Simulation summary

compound, symmetry, system, theory, ΔHf [eV/atom]
SrCo2GeP, Fmm2, Fmm2 configuration, DFT-PBEsol, -0.68
Ca3Al3Sn2SbO14, P321, -, DFT-PBEsol, -2.47